[rev-vdW-DF2] trigonal ZrSnSe3Te (space group P3m1), Bi atom occupying a Sn lattice site, substitution level 1/4: DOS within ~0.4 eV of E_F = 0.253 states/eV per atom
[DFT (LDA)] tetragonal Ba2ScTaO6 (space group P4/mmm), neutral O vacancy (next to 2 Sc), 30-atom cell, chemical potentials of the pure elements (remark: doubtful: it includes the strain energy of another functional's geometry): energy of formation = 6.24 eV